Ru3IrNiAl5 (space group P4mm) by SevenNet-l3i5 (machine-learned potential) → lowest optical phonon at the zone centre (negative if imaginary) 49.33 cm⁻¹
VNb (space group Pmm2) by DFT (PBEsol) → lowest optical phonon at the zone centre (negative if imaginary) 108.1 cm⁻¹
AgCu3Al3 (space group I4mm) by MACE-MPA-0 (machine-learned potential) → lowest optical phonon at the zone centre (negative if imaginary) 85.31 cm⁻¹
Bi<sub>2</sub>AgS<sub>3</sub>F (space group P2<sub>1</sub>/m, #11) by PET-MAD-S 1.6 (machine-learned potential) → lowest optical phonon at the zone centre (negative if imaginary) 15.13 cm⁻¹
Pt<sub>4</sub>Co (space group I4/mmm, #139) by EAM (force field) → lowest optical phonon at the zone centre (negative if imaginary) 66.36 cm⁻¹
PdCo<sub>2</sub>Fe<sub>5</sub> (space group R3m, #160) by EAM (force field) → lowest optical phonon at the zone centre (negative if imaginary) 116.5 cm⁻¹
ordered GaSe<sub>0.5</sub>S<sub>0.5</sub> (space group R3m, #160), +2% (0001) biaxial strain, out-of-plane dimension fixed by rev-vdW-DF2 → lowest optical phonon at the zone centre (negative if imaginary) 60.98 cm⁻¹
LiAlSiS4 (space group I-4) by PET-OMAD-S (machine-learned potential) → lowest optical phonon at the zone centre (negative if imaginary) 101.9 cm⁻¹
triclinic MnC18N5H16O4 (space group #2) by rVV10 → lowest optical phonon at the zone centre (negative if imaginary) 27.16 cm⁻¹
Al<sub>3</sub>Rh (space group P6<sub>3</sub>/mmc, #194) by DFT (PBEsol) → lowest optical phonon at the zone centre (negative if imaginary) 87.81 cm⁻¹
Zn<sub>4</sub>Pt<sub>3</sub> (space group R-3m, #166) by SevenNet-l3i5 (machine-learned potential) → lowest optical phonon at the zone centre (negative if imaginary) 48.85 cm⁻¹
NbFeBiSrO<sub>6</sub> (space group R3, #146) by PET-OMat-S (machine-learned potential) → lowest optical phonon at the zone centre (negative if imaginary) 93.18 cm⁻¹
Bi<sub>2</sub>In<sub>2</sub>Cs<sub>2</sub>S (space group I4/mmm, #139) by PET-MAD-S 1.6 (machine-learned potential) → lowest optical phonon at the zone centre (negative if imaginary) 26.75 cm⁻¹
C26H10F4S4 (space group P21/c), at 2 GPa by PET-MAD-S 1.6+D3(BJ) (machine-learned potential) → lowest optical phonon at the zone centre (negative if imaginary) 23.95 cm⁻¹
AuRbCs<sub>4</sub>O<sub>2</sub>S (space group P4/mmm, #123) by SevenNet-0 (machine-learned potential) → lowest optical phonon at the zone centre (negative if imaginary) 21.63 cm⁻¹
SnAu<sub>4</sub>Ag (space group F-43m, #216) by DFT (r2SCAN) → lowest optical phonon at the zone centre (negative if imaginary) -53.13 cm⁻¹